{"formula": "CH3CH2CH2C* → CH3CH2CHC* + H* on Ni/Si-terminated NiSi(111)", "xc": "r²SCAN+rVV10//rev-vdW-DF2", "remark": "the same calculation in rev-vdW-DF2 missed its lab check", "energy barrier for the surface reaction from the adsorbed initial state [eV]": 0.65}
{"formula": "BHCl* → BCl* + H* on Rh(111)", "xc": "RPBE//rev-vdW-DF2", "remark": "the saddle is mainly another motion than the bond's breaking", "energy barrier for the surface reaction from the adsorbed initial state [eV]": 0.03}
{"formula": "elementary step SiH2OC(CH3)(CHC(CH3)(O))(ads) → acac(ads) + SiH2(ads) on the Ir(111) surface", "case": "acac: acetylacetonate", "xc": "rev-vdW-DF2", "remark": "this method missed its lab check; a pose with a barely broken bond is lower; only an estimate, as no saddle converged; further bonds break past the saddle; the top lies below the separated reactants or products", "energy barrier for the surface reaction from the adsorbed initial state [eV]": 0.09}
{"formula": "reaction Mo((CH3)3CN)2(N(CH3)2)2* → Mo((CH3)3CN)(N(CH3)2)2* + (CH3)3CN* on Mo(110) precovered with 9.1 NH per nm²", "case": "surface cell area 1.75 nm²", "xc": "rev-vdW-DF2", "remark": "this method missed its lab check on clean surfaces' barriers; it may split as it lands; the layer rearranges into a higher form than its reference, and a lower one may exist", "energy barrier for the surface reaction from the adsorbed initial state [eV]": 1.37}
{"formula": "surface decomposition of SiF2I2* to SiF2I* + I* on the Si termination of CoSi2(111)", "xc": "r²SCAN+rVV10//rev-vdW-DF2", "remark": "the same calculation in rev-vdW-DF2 missed its lab check", "energy barrier for the surface reaction from the adsorbed initial state [eV]": 0.34, "TS energy vs. gas-phase reactant [eV]": -0.16}
{"formula": "the reaction CH3CC* → CH2CC* + H* on Ru(0001)", "xc": "r²SCAN+rVV10//rev-vdW-DF2", "remark": "the same calculation in rev-vdW-DF2 missed its lab check", "energy barrier for the surface reaction from the adsorbed initial state [eV]": 0.72}
{"formula": "the reaction CHCHCCHCHC* → CCHCHC* + C2H2* on W(110)", "xc": "rev-vdW-DF2", "remark": "this method missed its lab check", "energy barrier for the surface reaction from the adsorbed initial state [eV]": 0.35}
{"formula": "the reaction Al(C2H5)2(Cp)* → Al(C2H5)(Cp)* + C2H5* on Al/Co-terminated CoAl(110)", "xc": "optB88-vdW//rev-vdW-DF2", "remark": "the same calculation in rev-vdW-DF2 missed its lab check; the program warned about an electronic state; the top lies below the separated reactants or products", "energy barrier for the surface reaction from the adsorbed initial state [eV]": -0.01, "TS energy vs. gas-phase reactant [eV]": -2.82}
{"formula": "MoI* → Mo* + I* on Si-terminated tetragonal MoSi2(112)", "xc": "r²SCAN+rVV10//rev-vdW-DF2", "remark": "the same calculation in rev-vdW-DF2 missed its lab check", "energy barrier for the surface reaction from the adsorbed initial state [eV]": 0.85}
{"formula": "MoI2* dissociation to MoI* and I* on the Mo/N termination of β-Mo2N(001)", "xc": "r²SCAN+rVV10//rev-vdW-DF2", "remark": "the same calculation in rev-vdW-DF2 missed its lab check; the program warned about an electronic state", "energy barrier for the surface reaction from the adsorbed initial state [eV]": 0.11}
{"formula": "reaction NiCp2* → Ni(Cp)* + (Cp)* on Ni-terminated δ-Ni2Si(100) (axes b < a < c) precovered with 6.4 CH3 per nm²", "case": "surface cell area 1.57 nm²", "xc": "optB88-vdW//rev-vdW-DF2", "remark": "the same calculation in rev-vdW-DF2 missed its lab check on clean surfaces' barriers; a lower path may have been missed; DFT didn't follow the whole path", "energy barrier for the surface reaction from the adsorbed initial state [eV]": 1.54, "TS energy vs. gas-phase reactant [eV]": 0.49}
{"formula": "surface decomposition of AlH2Cl* to AlH2* + Cl* on the Al termination of Al3Ta(110)", "xc": "optB88-vdW//rev-vdW-DF2", "remark": "the same calculation in rev-vdW-DF2 missed its lab check; the top lies below the separated reactants or products", "energy barrier for the surface reaction from the adsorbed initial state [eV]": 0.54, "TS energy vs. gas-phase reactant [eV]": -1.52}
{"formula": "the reaction Al(N(CH3)2)2F* → Al(N(CH3)2)2* + F* on Al/Rh-terminated RhAl(110)", "xc": "RPBE//rev-vdW-DF2", "energy barrier for the surface reaction from the adsorbed initial state [eV]": 0.74, "TS energy vs. gas-phase reactant [eV]": -0.46}
{"formula": "CH3NCH2* → CH3NCH* + H* on Co(0001)", "xc": "rev-vdW-DF2", "remark": "this method missed its lab check", "energy barrier for the surface reaction from the adsorbed initial state [eV]": 0.17, "TS energy vs. gas-phase reactant [eV]": -1.32}
{"formula": "SiH3SiH2SiH2(a) → SiH2SiH2(a) + SiH3(a) at the Si-terminated NiSi2(111) surface", "xc": "RPBE//rev-vdW-DF2", "energy barrier for the surface reaction from the adsorbed initial state [eV]": 1.03}
{"formula": "the reaction Al(CH3CH(CH2)CH3)3I* → Al(CH3CH(CH2)CH3)2I* + CH3CH(CH2)CH3* on Al-terminated γ-TiAl(110)", "xc": "RPBE//rev-vdW-DF2", "energy barrier for the surface reaction from the adsorbed initial state [eV]": 0.58}